Simulation summary

Formula	Case	Theory	Remark	Result
amorphous Al2O3 surface with an OH density of 7.2 nm⁻²	bis(ethylbenzene)molybdenum adsorbed on a full inhibitor layer of aniline (bound by aniline + OH* → C6H6N* + H2O; 4.5 per nm²), 1.11 nm² cell	transition-state theory on rev-vdW-DF2//r2SCAN+rVV10	not checked against measurements; crowded by its periodic images; one patch of a glass that a learned potential made; the slab has a lower form; with estimated vibrations	log10 of the molecular desorption rate constant in s⁻¹ at 150 °C 11.9
methylated amorphous SiO2 (a model of SiOCH), with 2.8 Si-CH3 and 1.4 OH per nm²	tricarbonyl(trimethylenemethane)ruthenium adsorbed on a full inhibitor layer of octylphosphonic acid (bound by OctPO3H2 + OH* → PC8H18O3* + H2O; 0.7 per nm²), 1.45 nm² cell	transition-state theory on rev-vdW-DF2//r2SCAN+rVV10	not checked against measurements; one patch of a glass that a learned potential made; the slab may have a lower form; with estimated vibrations	log10 of the molecular desorption rate constant in s⁻¹ at 150 °C 12.1
H–Si(110) (every top-layer Si singly H-terminated)	SiH4 adsorbed, 1.25 nm² cell	transition-state theory on optB88-vdW//r2SCAN+rVV10	not checked against measurements	log10 of the molecular desorption rate constant in s⁻¹ at 150 °C 12.2; log10 of the molecular desorption rate constant in s⁻¹ at 250 °C 12.5; log10 of the molecular desorption rate constant in s⁻¹ at 350 °C 12.6; log10 of the molecular desorption rate constant in s⁻¹ at 450 °C 12.7
clean ruthenium (0001) surface	tricarbonyl(2,3-dimethylbutadiene)ruthenium adsorbed on a full inhibitor layer of (dimethylamino)trimethylsilane (bound by SiMe3(NMe2) → SiC5H14N* + ½ H2; 1.9 per nm²), 1.57 nm² cell	transition-state theory on optB88-vdW//r2SCAN+rVV10	not checked against measurements; it binds more strongly between the inhibitors; with estimated vibrations	log10 of the molecular desorption rate constant in s⁻¹ at 150 °C 11.9